First-principles data

Li3FeN2 (Ibam), +1% [010] uniaxial strain, lateral dimensions fixed
functional: PET-OMat-S (machine-learned potential)
energy relative to the unstrained cell: 0.607 meV/atom
uniaxial stress, positive in tension: 2.138 GPa

GaInPSb (Pmm2), -1% isotropic strain within the (001) plane
functional: PBE
energy relative to the unstrained cell: 1.506 meV/atom
mean in-plane stress, positive in tension: -0.831 GPa

BaTiSi3O9 (P-6c2), -1% isotropic strain within the (10-10) plane
functional: rigid-ion Morse (force field)
energy relative to the unstrained cell: 2.036 meV/atom
mean in-plane stress, positive in tension: -2.399 GPa

ZnCdSn2O6 (R3), uniaxial [0001] strain of +3.6%
functional: PBE
energy relative to the unstrained cell: 5.655 meV/atom
uniaxial stress, positive in tension: 4.173 GPa

FeSi-type RuSi (P213), +1.5% uniaxial strain along [111]
functional: vdW-DF-cx
energy relative to the unstrained cell: 3.121 meV/atom
uniaxial stress, positive in tension: 5.053 GPa

LiVAsO5 (Pnma), +0.75% uniaxial strain along [100]
functional: SevenNet-0 (machine-learned potential)
energy relative to the unstrained cell: 0.092 meV/atom
uniaxial stress, positive in tension: 0.314 GPa

Ca2NI (R-3m), uniaxial [11-20] strain of -1%
functional: CHGNet 0.3.0 (machine-learned potential)
energy relative to the unstrained cell: 0.556 meV/atom
uniaxial stress, positive in tension: -0.742 GPa

Ga3PAsSb (P3m1), +0.75% biaxial strain in the (0001) plane
functional: PET-OMat-S (machine-learned potential)
energy relative to the unstrained cell: 1.148 meV/atom
mean in-plane stress, positive in tension: 0.951 GPa

ordered Mg0.5Zn0.5O (Pm), -1% isotropic strain within the (001) plane
functional: PET-OMat-S (machine-learned potential)
energy relative to the unstrained cell: 2.136 meV/atom
mean in-plane stress, positive in tension: -3.485 GPa

ordered Sn0.5Si0.5O2 (Cmmm), +0.5% isotropic strain within the (001) plane
functional: PBEsol
energy relative to the unstrained cell: 0.513 meV/atom
mean in-plane stress, positive in tension: 2.033 GPa

BaSr2Cl6 (P-6), -4.5% isotropic strain within the (0001) plane
functional: PET-OMat-S (machine-learned potential)
energy relative to the unstrained cell: 24.70 meV/atom
mean in-plane stress, positive in tension: -3.405 GPa

WSeTe, sheet, uniaxial ΔL/L_0 = +1% along the in-plane direction orthogonal to a shortest lattice vector
functional: Stillinger-Weber (force field)
energy relative to the unstrained cell: 1.079 meV/atom
uniaxial stress, positive in tension: 1.020 N/m

In3GaAs2Sb2 (Cm), +2.4% isotropic strain within the (010) plane
functional: r2SCAN
energy relative to the unstrained cell: 11.24 meV/atom
mean in-plane stress, positive in tension: 2.435 GPa

Co2NiSi6 (P-3m1), under +3.6% shear between [1-100] and [11-20]
functional: PET-OMat-S (machine-learned potential)
energy relative to the unstrained cell: 3.217 meV/atom
shear stress: 2.164 GPa

ordered AlAs0.5Sb0.5 (R3m), under +3.6% shear between [0001] and [1-100]
functional: PBEsol+D3(BJ)
energy relative to the unstrained cell: 2.957 meV/atom
shear stress: 1.021 GPa

chalcopyrite CdSnSb2, (001) plane strained biaxially by +1.5%, remaining dimensions unchanged
functional: r2SCAN
energy relative to the unstrained cell: 4.143 meV/atom
mean in-plane stress, positive in tension: 1.322 GPa

CdIn2Se4 (P-42m), uniaxial [100] strain of -2.4%
functional: PBEsol
energy relative to the unstrained cell: 1.236 meV/atom
uniaxial stress, positive in tension: -0.538 GPa

W2Mn3Si (P63/mmc), -3.6% [0001] uniaxial strain, lateral dimensions fixed
functional: MACE-MPA-0 (machine-learned potential)
energy relative to the unstrained cell: 21.38 meV/atom
uniaxial stress, positive in tension: -16.39 GPa

ordered In0.8Ga0.2Sb (Imm2), uniaxial [001] strain of +1.2%
functional: PET-OMAD-S (machine-learned potential)
energy relative to the unstrained cell: 0.544 meV/atom
uniaxial stress, positive in tension: 0.451 GPa

In3Ga2AlN6 (P3m1), under +3% shear between [11-20] and [1-100]
functional: PBEsol
energy relative to the unstrained cell: 2.693 meV/atom
shear stress: 2.201 GPa

FePdNi (Imm2), -2% uniaxial strain along [010]
functional: EAM (force field)
energy relative to the unstrained cell: 0.622 meV/atom
uniaxial stress, positive in tension: -0.718 GPa

Ag5PS4Cl2 (Amm2), +3.38% shear strain between [001] and [100]
functional: PBEsol
energy relative to the unstrained cell: 0.949 meV/atom
shear stress: 0.441 GPa

TaMoCo4Ni2 (Amm2), +1.6% isotropic strain within the (010) plane
functional: PET-OMat-S (machine-learned potential)
energy relative to the unstrained cell: 7.731 meV/atom
mean in-plane stress, positive in tension: 6.412 GPa

MgZnW2O8 (P2), +1% isotropic strain within the (001) plane
functional: MACE-MPA-0 (machine-learned potential)
energy relative to the unstrained cell: 1.561 meV/atom
mean in-plane stress, positive in tension: 2.071 GPa

Li2HgGeO4 (C2221), +1.5% uniaxial strain along [010]
functional: PBEsol
energy relative to the unstrained cell: 0.662 meV/atom
uniaxial stress, positive in tension: 1.174 GPa

ordered InTe0.5Se0.5, sheet, +2.25% in-plane biaxial strain
functional: PBE
energy relative to the unstrained cell: 7.318 meV/atom
mean in-plane stress, positive in tension: 1.196 N/m

ordered SnS0.2Te0.8 (I4/mmm), -0.5% isotropic strain within the (001) plane
functional: PBE
energy relative to the unstrained cell: 0.602 meV/atom
mean in-plane stress, positive in tension: -0.602 GPa

Sc2TiSiO7 (Cm), uniaxial [100] strain of +1%
functional: rigid-ion Morse (force field)
energy relative to the unstrained cell: 0.300 meV/atom
uniaxial stress, positive in tension: 0.691 GPa

WMo3S7Te (P3m1), +2% isotropic strain within the (0001) plane
functional: PBE+D3(BJ)
energy relative to the unstrained cell: 11.15 meV/atom
mean in-plane stress, positive in tension: 5.000 GPa

Si2CGe (Pm), (001) plane strained biaxially by -2.25%, remaining dimensions unchanged
functional: PBEsol
remark: doubtful
energy relative to the unstrained cell: 15.92 meV/atom

TiVWGe6 (P2), uniaxial [010] strain of +2.4%
functional: MACE-MPA-0 (machine-learned potential)
energy relative to the unstrained cell: 7.413 meV/atom
uniaxial stress, positive in tension: 6.373 GPa

Zn3InGaO6 (R3m), +1% uniaxial strain along [0001]
functional: MACE-MPA-0 (machine-learned potential)
energy relative to the unstrained cell: 0.640 meV/atom
uniaxial stress, positive in tension: 1.670 GPa